Re3Pd (space group P6_3/mmc, hexagonal) | r2SCAN | R(450 nm): 60 % | R(550 nm): 61 % | R(633 nm): 58 % | R(650 nm): 58 %
Pd2Pt7CuSb2 (space group Cmmm, orthorhombic) | r2SCAN | first-neighbor distance r(Pd–Pt): 2.69 angstrom | first-neighbor distance r(Pt–Cu): 2.73 angstrom | shortest Pt–Pt distance: 2.73 angstrom | first-neighbor distance r(Pt–Sb): 2.73 angstrom